Calculated properties

compound & space group & case & theory & remark & log10 of the fluorine solubility (atoms per host atom) at 100 °C & log10 of the fluorine solubility (atoms per host atom) at 400 °C & log10 of the fluorine solubility (atoms per host atom) at 800 °C \\
\hline
Ta₄N₅ & I4/m & interstitial F atom, p(HF) = p(H₂) = 1 bar, assuming no compound formation & PBEsol on rescaled r2SCAN geometries & not checked against measurements & -49.9 & -29.8 & -20.4 \\